Calculated properties

## a-InGaZnO4 (cooling rate 3 K/ps), O atom (bonded to 2 In and 2 Zn; 2.34 Å from the defect) at interstitial H (charge -1; as H on metal; nearest metals Zn at 1.8 Å, In at 2.0 Å, In at 2.4 Å, Ga at 2.7 Å and Ga at 2.7 Å)
r2SCAN meta-GGA results
remark: such values missed their lab check; a learned potential made the glass; usually not the lowest form at this charge
C_Q(¹⁷O): 2.46 MHz
quadrupolar asymmetry parameter ηQ: 0.85

## amorphous In-Zn mixed oxide with a molar In-to-Zn ratio of 1:5, O atom (bonded to 1 In and 3 Zn; 3.59 Å from the defect) at an O vacancy holding one H (charge -1; as H on metal; the missing O was bonded to 4 Zn; nearest metals Zn at 1.8 Å, Zn at 1.9 Å, Zn at 2.1 Å, Zn at 2.7 Å and Zn at 3.1 Å)
r2SCAN meta-GGA results
remark: such values missed their lab check; a learned potential made the glass; it may ionize in a larger cell; metals trap two of the electrons, and in HSE06 such forms are almost never as stable as charge +1
C_Q(¹⁷O): -2.95 MHz
quadrupolar asymmetry parameter ηQ: 0.54

## amorphous In-Ga-Zn-O (In:Ga:Zn = 3:1:2), O atom (bonded to 1 In, 1 Ga and 2 Zn; 2.85 Å from the defect) at an O vacancy (charge +2; the missing O was bonded to 1 In, 1 Ga and 2 Zn; nearest metals Zn at 2.0 Å, Zn at 2.3 Å, In at 2.6 Å, Ga at 2.6 Å and In at 3.3 Å)
LAK on r²SCAN geometries results
remark: such values missed their lab check; a learned potential made the glass
C_Q(¹⁷O): -2.82 MHz

## amorphous In-Ga-Zn-O (In:Ga:Zn = 5:1:3), O atom (bonded to 4 In; to 3 In and 1 Zn without the defect; 3.92 Å from the defect) at an O vacancy holding two H (charge +2; as one H on metal and a hydroxyl; the missing O was bonded to 3 In and 1 Zn; nearest metals In at 2.1 Å, In at 2.1 Å, In at 2.6 Å, Zn at 2.7 Å and In at 3.6 Å)
LAK on r²SCAN geometries results
remark: such values missed their lab check; a learned potential made the glass; includes a lasting rearrangement of the glass
C_Q(¹⁷O): 2.51 MHz

## a-In2O3, O atom (bonded to 3 In at 2.09 to 2.13 Å), non-defective cell, melt-quench realization 2
HSE06 on r²SCAN geometries results
remark: such values missed their lab check; a learned potential made the glass
C_Q(¹⁷O): 4.92 MHz

## amorphous In-Zn oxide (In:Zn = 1:1), O atom (bonded to 1 In and 3 Zn at 1.93 to 2.18 Å) (the higher in coupling of 2 such), defect-free, quenched sample 2
HSE06 on r²SCAN geometries results
remark: such values missed their lab check; a learned potential made the glass; the sign means little, as η is near 1
C_Q(¹⁷O): -2.07 MHz

## amorphous In-Zn mixed oxide with a molar In-to-Zn ratio of 5:1, O atom (bonded to 4 In at 2.08 to 2.27 Å), non-defective cell, melt-quench realization 2
r²SCAN with semicore states results
remark: such values missed their lab check; a learned potential made the glass
C_Q(¹⁷O): 2.39 MHz

## amorphous In-Ga-Zn-O (In:Ga:Zn = 1:3:2), O atom (bonded to 1 In, 2 Ga and 1 Zn at 1.92 to 2.10 Å), non-defective cell, melt-quench realization 1
LAK on r²SCAN geometries results
remark: such values missed their lab check; a learned potential made the glass
C_Q(¹⁷O): 2.37 MHz

## a-Ga2O3, O atom (bonded to 4 Ga; to 3 Ga without the defect; 3.56 Å from the defect) at an O vacancy holding two H (charge +2; as one H on metal and a hydroxyl; the missing O was bonded to 3 Ga; nearest metals Ga at 1.8 Å, Ga at 1.8 Å, Ga at 2.6 Å, Ga at 3.1 Å and Ga at 3.5 Å)
HSE06 on r²SCAN geometries results
remark: such values missed their lab check; a learned potential made the glass; the sign means little, as η is near 1
C_Q(¹⁷O): 2.44 MHz

## amorphous Ga-Zn mixed oxide with a molar Ga-to-Zn ratio of 1:2, O atom (bonded to 1 Ga and 3 Zn; 3.58 Å from the defect) at interstitial H (charge -1; as a hydroxyl; nearest metals Zn at 2.5 Å, Zn at 2.7 Å, Zn at 2.8 Å, Ga at 2.9 Å and Ga at 3.0 Å)
r2SCAN meta-GGA results
remark: such values missed their lab check; a learned potential made the glass; it may ionize in a larger cell; metals trap two of the electrons, and in HSE06 such forms are almost never as stable as charge +1
C_Q(¹⁷O): -1.79 MHz
quadrupolar asymmetry parameter ηQ: 0.88

## amorphous In-Ga-Zn-O (In:Ga:Zn = 4:2:3), O atom (bonded to 3 In; 3.17 Å from the defect) at an O vacancy (charge 0; the missing O was bonded to 3 In; nearest metals In at 1.5 Å, In at 2.1 Å, In at 2.5 Å, Zn at 2.8 Å and Zn at 3.3 Å)
HSE06 on r²SCAN geometries results
remark: such values missed their lab check; a learned potential made the glass; the sign means little, as η is near 1
C_Q(¹⁷O): -3.82 MHz

## amorphous Ga-Zn mixed oxide with a molar Ga-to-Zn ratio of 1:1, O atom (bonded to 2 Ga; 2.80 Å from the defect) at an O vacancy holding one H (charge -1; as H on metal; the missing O was bonded to 1 Ga and 3 Zn; nearest metals Ga at 1.5 Å, Zn at 1.7 Å, Zn at 1.8 Å, Zn at 2.0 Å and Ga at 3.3 Å)
LAK on r²SCAN geometries results
remark: such values missed their lab check; a learned potential made the glass; metals trap two of the electrons, and in HSE06 such forms are almost never as stable as charge +1; the sign means little, as η is near 1
C_Q(¹⁷O): 3.92 MHz

## amorphous In-Ga-Zn-O (In:Ga:Zn = 2:2:1), O atom (bonded to 2 In and 2 Zn; 2.95 Å from the defect) at interstitial H (charge +1; as a hydroxyl; nearest metals Ga at 2.3 Å, Ga at 2.5 Å, Ga at 2.5 Å, In at 2.6 Å and Zn at 3.0 Å)
r2SCAN meta-GGA results
remark: such values missed their lab check; a learned potential made the glass
C_Q(¹⁷O): -2.67 MHz
quadrupolar asymmetry parameter ηQ: 0.34

## amorphous In-Ga-Zn-O (In:Ga:Zn = 1:2:1), O atom (bonded to 2 In, 1 Ga and 1 Zn; to 1 In, 1 Ga and 1 Zn without the defect; 2.42 Å from the defect) at an O vacancy holding one H (charge +1; as H on metal; the missing O was bonded to 1 In, 2 Ga and 1 Zn; nearest metals Zn at 1.9 Å, In at 2.0 Å, Ga at 2.4 Å, Ga at 2.9 Å and Ga at 3.2 Å)
HSE06 on r²SCAN geometries results
remark: such values missed their lab check; a learned potential made the glass; includes a lasting rearrangement of the glass
C_Q(¹⁷O): -2.71 MHz

## amorphous In-Ga-Zn-O (In:Ga:Zn = 10:1:1), O atom (bonded to 4 In; 3.70 Å from the defect) at an O vacancy (charge +2; the missing O was bonded to 4 In; nearest metals In at 2.2 Å, In at 2.5 Å, In at 2.6 Å, In at 2.6 Å and In at 3.7 Å)
HSE06 on r²SCAN geometries results
remark: such values missed their lab check; a learned potential made the glass
C_Q(¹⁷O): 1.87 MHz

## amorphous Ga-Zn oxide (Ga:Zn = 2:1), O atom (bonded to 2 Ga and 2 Zn at 1.86 to 2.49 Å), defect-free, quenched sample 2
r2SCAN meta-GGA results
remark: such values missed their lab check; a learned potential made the glass
C_Q(¹⁷O): 5.48 MHz
quadrupolar asymmetry parameter ηQ: 0.42

## amorphous Ga-Zn oxide (Ga:Zn = 5:1), O atom (bonded to 3 Ga at 1.87 to 2.00 Å), defect-free, quenched sample 2
r2SCAN meta-GGA results
remark: such values missed their lab check; a learned potential made the glass
C_Q(¹⁷O): 5.51 MHz
quadrupolar asymmetry parameter ηQ: 0.65

## amorphous In-Ga-Zn-O (In:Ga:Zn = 4:1:1), O atom (bonded to 3 In; 2.69 Å from the defect) at an O vacancy holding one H (charge +1; as H on metal; the missing O was bonded to 2 In and 1 Ga; nearest metals In at 2.0 Å, In at 2.2 Å, Ga at 2.9 Å, In at 3.3 Å and In at 3.9 Å)
HSE06 on r²SCAN geometries results
remark: such values missed their lab check; a learned potential made the glass; includes a lasting rearrangement of the glass
C_Q(¹⁷O): 3.69 MHz

## amorphous In-Ga mixed oxide with a molar In-to-Ga ratio of 1:2, O atom (bonded to 1 In and 2 Ga; 2.70 Å from the defect) at interstitial H (charge -1; as a hydroxyl; nearest metals Ga at 2.4 Å, In at 2.5 Å, In at 2.8 Å, Ga at 2.9 Å and Ga at 3.0 Å)
HSE06 on r²SCAN geometries results
remark: such values missed their lab check; a learned potential made the glass; it may ionize in a larger cell; metals trap two of the electrons, and in HSE06 such forms are almost never as stable as charge +1
C_Q(¹⁷O): 5.51 MHz

## amorphous In-Ga-Zn-O (In:Ga:Zn = 1:1:2), O atom (bonded to 2 In and 1 Ga; 2.97 Å from the defect) at an O vacancy holding one H (charge -1; as H on metal; the missing O was bonded to 1 In, 1 Ga and 2 Zn; nearest metals Zn at 1.9 Å, Zn at 1.9 Å, In at 2.5 Å, Ga at 2.9 Å and In at 3.4 Å)
LAK on r²SCAN geometries results
remark: such values missed their lab check; a learned potential made the glass; it may ionize in a larger cell; metals trap two of the electrons, and in HSE06 such forms are almost never as stable as charge +1; includes a lasting rearrangement of the glass
C_Q(¹⁷O): 4.70 MHz

## amorphous Ga-Zn oxide (Ga:Zn = 1:5), O atom (bonded to 3 Zn; 3.93 Å from the defect) at interstitial H (charge -1; as a hydroxyl; nearest metals Zn at 2.4 Å, Zn at 2.4 Å, Zn at 2.6 Å, Zn at 2.6 Å and Zn at 3.3 Å)
LAK on r²SCAN geometries results
remark: such values missed their lab check; a learned potential made the glass; it may ionize in a larger cell; metals trap two of the electrons, and in HSE06 such forms are almost never as stable as charge +1; includes a lasting rearrangement of the glass
C_Q(¹⁷O): 4.00 MHz

## amorphous In-Ga-Zn-O (In:Ga:Zn = 3:1:1), O atom (of a hydroxyl; neighbours Ga at 1.90 Å (which has 4 O), Zn at 2.00 Å (4 O); H at 0.974 Å; 0.97 Å from the defect) at interstitial H (charge -1; as a hydroxyl; nearest metals Ga at 2.4 Å, Zn at 2.7 Å, Ga at 2.8 Å, Zn at 2.8 Å and Zn at 3.0 Å)
HSE06 on r²SCAN geometries results
remark: such values missed their lab check; a learned potential made the glass; it may ionize in a larger cell; metals trap two of the electrons, and in HSE06 such forms are almost never as stable as charge +1; includes a lasting rearrangement of the glass; the sign means little, as η is near 1
C_Q(¹⁷O): 6.72 MHz
quadrupolar asymmetry parameter ηQ: 0.89

## amorphous In-Ga-Zn-O (In:Ga:Zn = 2:1:1), O atom (bonded to 2 In and 1 Ga at 1.83 to 2.16 Å) (the lower in coupling of 2 such), non-defective cell, melt-quench realization 5
r²SCAN with semicore states results
remark: such values missed their lab check; a learned potential made the glass
C_Q(¹⁷O): 5.05 MHz

## amorphous In-Ga-Zn oxide (In:Ga:Zn = 2:1:3), O atom (bonded to 1 Ga and 3 Zn; 3.75 Å from the defect) at interstitial H (charge -1; as H on metal; nearest metals Ga at 1.6 Å, Ga at 2.0 Å, Zn at 2.6 Å, Zn at 3.1 Å and In at 3.3 Å)
HSE06 on r²SCAN geometries results
remark: such values missed their lab check; a learned potential made the glass; usually not the lowest form at this charge
C_Q(¹⁷O): -2.54 MHz

## amorphous In-Zn mixed oxide with a molar In-to-Zn ratio of 1:2, O atom (bonded to 4 Zn at 1.92 to 2.03 Å), non-defective cell, melt-quench realization 1
LAK on r²SCAN geometries results
remark: such values missed their lab check; a learned potential made the glass
C_Q(¹⁷O): -1.08 MHz

## amorphous In-Ga-Zn-O (In:Ga:Zn = 1:4:1), O atom (bonded to 2 In and 2 Zn at 2.00 to 2.25 Å), non-defective cell, melt-quench realization 2
HSE06 on r²SCAN geometries results
remark: such values missed their lab check; a learned potential made the glass
C_Q(¹⁷O): -3.23 MHz

## amorphous In-Ga-Zn-O (In:Ga:Zn = 5:1:6), O atom (bonded to 2 In and 1 Zn; 3.29 Å from the defect) at an O vacancy holding one H (charge +1; as H on metal; the missing O was bonded to 1 In, 1 Ga and 2 Zn; nearest metals Ga at 1.8 Å, Zn at 2.0 Å, In at 2.1 Å, Zn at 2.7 Å and Zn at 3.0 Å)
LAK on r²SCAN geometries results
remark: such values missed their lab check; a learned potential made the glass
C_Q(¹⁷O): 4.10 MHz

## amorphous In-Ga mixed oxide with a molar In-to-Ga ratio of 1:1, O atom (bonded to 3 In and 1 Ga; 3.82 Å from the defect) at interstitial H (charge +1; as a hydroxyl; nearest metals In at 2.6 Å, Ga at 2.8 Å, In at 2.8 Å, Ga at 3.0 Å and Ga at 3.0 Å)
LAK on r²SCAN geometries results
remark: such values missed their lab check; a learned potential made the glass; the sign means little, as η is near 1
C_Q(¹⁷O): -2.25 MHz